Calculated properties

r²SCAN+rVV10 predicts that B₄Ba₇Se₁₃ (C2/c, monoclinic) has a formation energy of -1.54 eV atom⁻¹.
hybrid DFT (HSE06) gives GaO₆Sc₃ (Ia3̄, cubic) a calculated smallest direct gap of 4.41 eV and a calculated electronic band gap E_g with SOC included of 4.40 eV.
the study of a defect (r²SCAN, against HSE06's band edges) gives chromium at the germanium position in chalcopyrite ZGP a defect formation energy for a midgap Fermi level, minimized over the allowed atomic chemical potentials of 1.17 eV.
DFT (r2SCAN) predicts that a (101̄3)-oriented Al₃Mn₄Ti₂ surface (P3̄m1, trigonal) has a γ_surf of 1.74 J m-2.
r²SCAN+rVV10 predicts that a (010)-oriented CuHf₄Rh surface (Cmmm, orthorhombic) has an E_vac − E_F of 4.34 eV.
r²SCAN+U predicts that interstitial Si in Na2SrMnV2O8 (P21/c) has a Si-induced change in net cell magnetic moment (one atom added) of 4 μB.
DFT (r2SCAN) gives Sb₇Zr₁₀ (Pmma, orthorhombic) (spin-paired calculation) a calculated density of 7.68 g/cm3, an E_coh per atom of 5.15 eV atom⁻¹ and a DOS at the Fermi level of 0.677 per eV per atom.
DFT (r2SCAN) predicts that Ga₃Y₅ (P6₃/mcm, hexagonal) has a magnetization M of 0.11 Bohr magnetons per atom.
hybrid DFT (HSE06) predicts that PtSnSe (P213) has a calculated bandgap energy of 0.77 eV.
DFT (r2SCAN) predicts that interstitial Na in α-Si3N4 (P31c) has an E_bind (single Na interstitial) of -2.55 eV, a single-Na insertion potential of -2.55 V, a V(host + one Na atom) − V(host) of 4.3 Å3 and a Na-induced change in net cell magnetic moment (one atom added) of 0.00 μB.
DFT (r2SCAN) predicts that BiLiSr (Pnma, orthorhombic) has a calculated density of 5.79 g/cm3, a formation energy ΔE_cp relative to the most competing phases of -77 meV/atom and an E_coh per atom of 2.89 eV atom⁻¹.
r²SCAN+rVV10 gives Ba₄In₂O (I4₁/amd, tetragonal) a bulk modulus B of 34 GPa.